{"compound": "Ba3GaO5", "space_group": "I4/mcm", "method": "r2SCAN", "maximum on-site magnetic moment [μB]": 0.51, "net magnetization [T]": 0.08, "magnitude of the spin polarization at the Fermi level [%]": 100, "energy of the lowest non-ferromagnetic order relative to the ferromagnetic state [meV per magnetic atom]": 31}
{"compound": "Ni3ZnC", "space_group": "Pm-3m", "method": "r2SCAN", "remark": "the magnetic order is undecided", "maximum on-site magnetic moment [μB]": 0.11, "net magnetization [T]": 0.08, "magnitude of the spin polarization at the Fermi level [%]": 52, "energy of the lowest non-ferromagnetic order relative to the ferromagnetic state [meV per magnetic atom]": 1}
{"compound": "VO", "space_group": "Pmmn", "method": "r2SCAN", "maximum on-site magnetic moment [μB]": 2.05, "net magnetization [T]": 0.00, "energy of the lowest non-ferromagnetic order relative to the ferromagnetic state [meV per magnetic atom]": -455}
{"compound": "CoRu4Si", "space_group": "P4/mmm", "method": "r2SCAN", "maximum on-site magnetic moment [μB]": 1.99, "net magnetization [T]": 0.00, "magnitude of the spin polarization at the Fermi level [%]": 0.00, "energy of the lowest non-ferromagnetic order relative to the ferromagnetic state [meV per magnetic atom]": -21}
{"compound": "BaTbCuO2(BO3)", "space_group": "P4bm", "method": "r²SCAN+U", "remark": "4f moments left out", "maximum on-site magnetic moment [μB]": 0.59, "net magnetization [T]": 0.00, "energy of the lowest non-ferromagnetic order relative to the ferromagnetic state [meV per magnetic atom]": -179}
{"compound": "Mn3Zn11", "space_group": "Immm", "method": "r2SCAN", "remark": "the magnetic order is undecided", "maximum on-site magnetic moment [μB]": 3.87, "net magnetization [T]": 0.00, "magnitude of the spin polarization at the Fermi level [%]": 0.00, "energy of the lowest non-ferromagnetic order relative to the ferromagnetic state [meV per magnetic atom]": -6}
{"compound": "SrMn2P2", "space_group": "I4/mmm", "method": "r2SCAN", "maximum on-site magnetic moment [μB]": 3.63, "net magnetization [T]": 0.00, "energy of the lowest non-ferromagnetic order relative to the ferromagnetic state [meV per magnetic atom]": -465}
{"compound": "Fe14CoGe", "space_group": "Cmmm", "method": "r2SCAN", "maximum on-site magnetic moment [μB]": 2.82, "net magnetization [T]": 2.39, "magnitude of the spin polarization at the Fermi level [%]": 39, "energy of the lowest non-ferromagnetic order relative to the ferromagnetic state [meV per magnetic atom]": 98}
{"compound": "MnFeAs", "space_group": "P-62m", "expt.": "MnFeAs (tetragonal, P4/nmm): ordered moment 3.6 μB (for Mn, 290 K)", "method": "r2SCAN", "remark": "the magnetic order is undecided", "maximum on-site magnetic moment [μB]": 3.75, "net magnetization [T]": 0.00, "magnitude of the spin polarization at the Fermi level [%]": 0.00, "energy of the lowest non-ferromagnetic order relative to the ferromagnetic state [meV per magnetic atom]": -5}
{"compound": "V3Mn3Si2", "space_group": "R32", "method": "r2SCAN", "maximum on-site magnetic moment [μB]": 1.86, "net magnetization [T]": 0.31, "magnitude of the spin polarization at the Fermi level [%]": 26}
{"compound": "bcc chromium", "expt.": "ordered moment 0.4 μB (for Cr, bulk)", "method": "r2SCAN", "maximum on-site magnetic moment [μB]": 2.51, "net magnetization [T]": 0.00, "magnitude of the spin polarization at the Fermi level [%]": 0.00, "energy of the lowest non-ferromagnetic order relative to the ferromagnetic state [meV per magnetic atom]": -260}
{"compound": "Rh8Sn", "space_group": "I4/mmm", "method": "r2SCAN", "remark": "the magnetic order is undecided", "maximum on-site magnetic moment [μB]": 0.30, "net magnetization [T]": 0.19, "magnitude of the spin polarization at the Fermi level [%]": 5, "energy of the lowest non-ferromagnetic order relative to the ferromagnetic state [meV per magnetic atom]": 4}
{"compound": "Cr4Ga2CN", "space_group": "P-3m1", "method": "r2SCAN", "maximum on-site magnetic moment [μB]": 2.23, "net magnetization [T]": 0.00, "magnitude of the spin polarization at the Fermi level [%]": 0.00, "energy of the lowest non-ferromagnetic order relative to the ferromagnetic state [meV per magnetic atom]": -101}
{"compound": "Sc6Ni2Si", "space_group": "P-62m", "method": "r2SCAN", "remark": "the magnetic order is undecided", "maximum on-site magnetic moment [μB]": 0.11, "net magnetization [T]": 0.09, "magnitude of the spin polarization at the Fermi level [%]": 7, "energy of the lowest non-ferromagnetic order relative to the ferromagnetic state [meV per magnetic atom]": 3}
{"compound": "FeNi6Ge", "space_group": "Fm-3m", "method": "r2SCAN", "maximum on-site magnetic moment [μB]": 3.25, "net magnetization [T]": 0.81, "magnitude of the spin polarization at the Fermi level [%]": 55, "energy of the lowest non-ferromagnetic order relative to the ferromagnetic state [meV per magnetic atom]": 30}
{"compound": "ScTi2O5", "space_group": "C2/c", "method": "r2SCAN", "remark": "the magnetic order is undecided", "maximum on-site magnetic moment [μB]": 0.34, "net magnetization [T]": 0.13, "magnitude of the spin polarization at the Fermi level [%]": 100, "energy of the lowest non-ferromagnetic order relative to the ferromagnetic state [meV per magnetic atom]": 3}